1. Mg at the (11-24)[1-100] symmetric tilt grain boundary in hcp Ru, substituting on the most compressed Ru site, one solute atom per 0.65 nm²: DFT-r2SCAN (remark: this method missed its lab check) segregation energy from a substitutional site in bulk Ru (negative if bound) -0.23 eV
2. In at the coincidence interface of Ru(0001) with Ti-terminated TiN(111), one solute atom per 1.01 nm², matched at 16:13 surface cells, rotated by 13.9°, TiN strained by 0.3% and 0.3%: DFT-r2SCAN (remark: not checked against measurements; an idealized interface, with no sites tried inside the TiN) segregation energy from a substitutional site in bulk Ru (negative if bound) (most stable site) -0.73 eV